First-principles data

RPBE on rescaled r2SCAN geometries predicts that O bound to the Si vacancy in orthorhombic NiSi (#62) (1 Si and 3 Ni around the oxygen atom) (remark: not checked against measurements) has a ZPE-uncorrected E_bind(O_i–vacancy) with attraction taken as positive of 0.91 eV and a trapping energy of interstitial oxygen at the vacancy (positive if trapping is favourable, including r2SCAN zero-point energy) of 0.91 eV.